Crystal  Symmetry  System  Method  Remark  Result
γ-tellurium(IV) oxide  -  Co_Te, 1 in 8  mBEEF  -  calculated energy of the lowest unoccupied state relative to the highest occupied state 0.773 eV
orthorhombic Al3Zn4MgCa2  #21  -  DFT-LDA  -  electronic density of states near the Fermi level (within about 0.4 eV) 0.423 states/eV per atom
orthorhombic RbPS3  #71  (110)-oriented surface, 10.7 Å film  SevenNet-l3i5+D3(BJ) (machine-learned potential)  -  surface energy γ 0.2 J/m2
cubic IrScLiSb  #216  -  r²SCAN+D3(BJ)-ATM  -  formation enthalpy -0.9 eV per atom
tetragonal Fe4TaHf3  #123  neutral V_Hf (site 2 of 2), 32-atom cell, from the pure elements  optB88-vdW  doubtful: it includes the strain energy of another functional's geometry  defect formation energy 3.7 eV
chalcopyrite cadmium tin diarsenide  #122  Ag_Cd, 1 in 8  DFT (PBEsol)  doubtful: the k-mesh, or the interpolation on it, may be too coarse  lattice parameter a 6.117 Å; length of lattice vector c 11.90 Å
In3Al2NP4  Cm  (010) surface, 3.9 Å film  HSE06 hybrid DFT  -  ⟨dNN⟩ 2.177 Å; separation of the film's two opposite outermost atomic planes 3.095 Å; minimum nearest-neighbour distance 1.790 Å
ScBi2SbSe6  Cm  sheet, 1 layer  r²SCAN+D3(BJ)  doubtful  E_vac − E_CBM 4.7 eV